Calculated properties

When GeC [P3m1, no. 156] is calculated with GW (G0W0 from PBEsol), the theoretical Eg^dir is 4.156 eV.
We ran PBE0@PBE on LiNbO3-type LiTaO3 (under uniaxial strain of -1% in the [11-20] direction) and found that its theoretical Eg^dir is 6.335 eV. In experiments on unstrained LiTaO3 (R3c), the smallest direct gap is 4.9 eV (298 K).
We ran DFT (PBEsol) on cubic CsPbBr3 and found that its theoretical Eg^dir is 1.447 eV.
When Ca5ZnO6 [Amm2, no. 38] is calculated with DFT (PBE), the theoretical Eg^dir is 2.465 eV.
When chalcopyrite AgGaS2 [I-42d, no. 122] is calculated with WC, the theoretical Eg^dir is 0.956 eV. When it is measured, the band gap is 2.73 eV (direct).
We ran DFT (PBEsol) on GaAlAs2 [P3m1] (+2% biaxial strain in the (0001) plane, other dimensions held) and found that its theoretical Eg^dir is 0.464 eV.
We ran DFT-LDA on PbTiBr6 [P312, no. 149] and found that its theoretical Eg^dir is 1.358 eV.
When GeSi2O6 [C2, no. 5] is calculated with GW (G0W0 from PBE), the theoretical Eg^dir is 8.061 eV.